First-principles data

ordered Ga₀.₇₅Al₀.₂₅As₀.₅Sb₀.₅ [#156]
functional: DFT (PBE)
B0: 53 GPa